compound  symmetry  system  method  remark  result
tetragonal NpAu2Ge2  No. 139  uniaxially strained by +0.75% along [100]  LDA  not the ground state  density of states within about 0.2 eV of the Fermi level 2.348 states/eV per atom; spin polarisation near the Fermi level 88.39 %; largest spin moment on one atom 3.701 μB
orthorhombic Fe3Ni  No. 71  -  LDA  -  density of states within about 0.2 eV of the Fermi level 1.130 states/eV per atom; mean Fermi velocity 2.479 10⁵ m/s; spin polarisation near the Fermi level -44.77 %; largest spin moment on one atom 2.521 μB
Sb3S2  I4/mmm  -  LDA  -  density of states within about 0.2 eV of the Fermi level 0.531 states/eV per atom
monoclinic Sn2Si4GeC  No. 6  [001], [010] shear strain component = +3.38%  PBEsol  -  density of states within about 0.2 eV of the Fermi level 0.137 states/eV per atom; energy relative to the unstrained cell 3.436 meV/atom; shear stress 1.574 GPa